r²SCAN predicts that MgCd5Hg2Te8 [Pm, No. 6] has a lattice constant a of 4.349 Å, a unit-cell parameter b of 6.071 Å and a unit-cell parameter c of 17.22 Å.